Computed values

We ran DFT (PBEsol) on a neutral Te vacancy (site 4 of 6) in a sheet of Bi2InSbTe6 (20-atom cell, from the pure elements) and found that its formation energy E_f is 1.75 eV.
We ran r2SCAN meta-GGA on tetragonal ordered Ge0.5SiSn0.5C (I-4m2, no. 119) and found that its atomic volume is 15.4 Å³ per atom.
When cubic ordered Zr0.25Ti0.75PdSn (P-43m, no. 215) is calculated with RPBE (remark: doubtful: it includes the strain energy of another functional's geometry), the ΔE_mix vs. F-43m TiPdSn and F-43m ZrPdSn is 7.879 meV per atom.
We ran DFT (PBE) on trigonal TaWC (11-20) (P3m1, no. 156) (film thickness 4.6 Å) and found that its DOS near EF (about ±0.2 eV) is 0.789 states/eV per atom.
When triclinic ordered Mg0.75Zn0.25Cl2 (P1, no. 1) is calculated with r2SCAN meta-GGA, the electron band mass is 0.48 m0.
We ran DFT (PBE) on monoclinic NiFe (100) (C2/m, no. 12) (film thickness 16.4 Å) and found that its DOS near EF (about ±0.2 eV) is 0.986 states/eV per atom, its spin polarisation of the electronic states near the Fermi level is -67.93 % and its highest spin magnetic moment among all atomic sites is 2.825 μB.
When an atomically thin sheet of monoclinic W2MoS6 (Cm, no. 8) (2 monolayers) is calculated with rVV10 (remark: doubtful), the VBM depth below vacuum is 5.53 eV.
We ran DFT (PBEsol) on the (100) surface of MnP-type NiSi (Pnma) (10.3 Å film) and found that its DOS near EF (about ±0.2 eV) is 0.386 states/eV per atom.
We ran DFT (PBEsol) on alpha-Li2O and found that its lattice parameter along the a axis is 4.586 Å, its density ρ is 2.058 g cm⁻³, its nearest-neighbor distance averaged over all atoms is 1.986 Å and its average distance d_avg from Li to the 4 nearest atoms is 1.986 Å. Experimentally, it has a = 4.628 Å (antifluorite) and a density of 2010 kg/m³, or 2.01 g/cm³ (298 K, theoretical density).
We ran WC on the (110) surface of Heusler MnNi2Sb (Fm-3m) (8.4 Å film) and found that its work function is 4.47 eV.
When monoclinic Cd2MgZn3O6 (Cm, no. 8) is calculated with MACE-MPA-0 (machine-learned potential), the isotropic shear modulus μ (Hill approximation) is 30.29 GPa, the Hill-averaged Young's modulus is 83.06 GPa, the highest phonon frequency at q = 0 for the cell used in the calculation is 543.7 1/cm, the ΔE_mix vs. Cm CdZn2O3 and Cm CdMg2O3 is -1.383 meV per atom, the Voigt-Reuss-Hill Poisson ratio ν_VRH is 0.371 and the longitudinal sound velocity vl (polycrystalline) is 5.205 km/s.
We ran r2SCAN meta-GGA on a sheet of Cr2AsPS8 and found that its electron affinity χ is 5.33 eV.
When SnPb3Ge4Si4 (Cm) is calculated with r2SCAN meta-GGA, the average distance d_avg from Sn to the 4 nearest atoms is 2.757 Å and the average distance d_avg from Pb to the 4 nearest atoms is 2.708 Å.
When zinc-blende ZnS (F-43m, no. 216) is calculated with r2SCAN+D4 (remark: doubtful: it includes the strain energy of another functional's geometry), the formation energy is -1.03 eV atom⁻¹. Experimentally, it has a formation enthalpy of -1.05 eV/atom (β).
When a neutral Lu-on-Ag antisite in Lu2IrAgBi2 (R3m) (24-atom cell) is calculated with DFT (PBEsol), the average outward breathing displacement of the defect's nearest neighbours is 0.129 Å and the greatest distance moved by any host atom is 0.314 Å.
We ran DFT (PBE) on a neutral cadmium interstitial in rhombohedral ordered CdSnS0.5Se1.5 (R3m, no. 160) (32-atom supercell, elemental reference states) (remark: doubtful: it includes the strain energy of another functional's geometry) and found that its formation energy E_f is 3.49 eV.